Computed values

Q: What does rev-vdW-DF2 give for *CO$_2$ → *CO + *O on the Al/Sc-terminated Al$_3$Sc(111) facet?
A: The O-C bond length in the transition state (breaking bond) is 1.67 Å, the ν‡ (magnitude of the imaginary frequency, fixed slab) is 263 1/cm, the q$_{Bader}$(ads) at the TS is -1.76 e and the E$_{ZPE}$(TS) − E$_{ZPE}$(IS) is -0.05 eV.

Task: estimate the rev-vdW-DF2 result for the reaction HCOOH* → CHOH* + O* on Ru(0001) precovered with 5.9 CO per nm² (1.02 nm² cell).
Answer: O-C bond length in the transition state (breaking bond) 1.79 Å, ν‡ (magnitude of the imaginary frequency, fixed slab) 254 1/cm, q$_{Bader}$(ads) at the TS -0.55 e and E$_{ZPE}$(TS) − E$_{ZPE}$(IS) -0.06 eV

Task: estimate the rev-vdW-DF2 result for the reaction CO2* → CO* + O* on Al-terminated RuAl(100) precovered with 16.7 O per nm² (1.07 nm² cell) (remark: the layer has a lower arrangement that the search missed; the surface itself rearranges; the layer rearranges into a lower form than its reference; a reactant or product has no intact minimum).
Answer: O-C bond length in the transition state (breaking bond) 1.55 Å, ν‡ (magnitude of the imaginary frequency, fixed slab) 171 1/cm and q$_{Bader}$(ads) at the TS -1.60 e

Task: estimate the rev-vdW-DF2 result for HCOO* → HCO* + O* on Ir(111).
Answer: O-C bond length in the transition state (breaking bond) 1.73 Å, ν‡ (magnitude of the imaginary frequency, fixed slab) 373 1/cm, q$_{Bader}$(ads) at the TS -0.84 e and E$_{ZPE}$(TS) − E$_{ZPE}$(IS) -0.08 eV